DFT results

CaIrSi3 (I4mm, No. 107) | r2SCAN meta-GGA | atomic volume: 17 Å3/atom
Ac4AuO7 (C2/m, No. 12) | r2SCAN meta-GGA | atomic volume: 17 Å3/atom
Sc4Co3Cu (P4/mmm, No. 123) | r2SCAN meta-GGA | atomic volume: 16 Å3/atom
Ti4PdBi2 (I4/mcm, No. 140) | r2SCAN meta-GGA | atomic volume: 20 Å3/atom
Tl2BiScTe4 (P2/m) | r²SCAN+rVV10 | atomic volume: 33 Å3/atom
TiNb12Al3 (Pmmm, No. 47) | r2SCAN meta-GGA | atomic volume: 18 Å3/atom
NaFeF6 (P42nm) | r²SCAN+U | atomic volume: 14 Å3/atom
LiClO4·H2O (C2/c, No. 15) | r2SCAN meta-GGA | atomic volume: 10 Å3/atom